Simulation summary

[DFT (r2SCAN)] Mn2C in Pnnm, #58: magnetic moment = 1.77 μB/atom
[DFT (r2SCAN)] AgB2S4O16 in P-1, #2: magnetic moment = 0.04 μB/atom
[DFT (r2SCAN)] La3Cu2Ge3 in Cmcm, #63: magnetic moment = 0.00 μB/atom
[r²SCAN+rVV10] MnSn2SbS5 in Cmc21, #36: magnetic moment = 0.00 μB/atom
[r²SCAN+U] CsK2CeBr6 in P21/c, #14: magnetic moment = 0.10 μB/atom
[DFT (r2SCAN)] Mg2PuN3 in Pnma: magnetic moment = 0.00 μB/atom
[DFT (r2SCAN)] GdFe6Sn6 in Cmcm, #63: magnetic moment = 0.58 μB/atom
[DFT (r2SCAN)] Cu4OF6 in P1, #1: magnetic moment = 0.09 μB/atom